monoclinic CsLiTeBr4Cl2 (No. 5) by DFT-PBEsol → formation energy per atom -1.19 eV per atom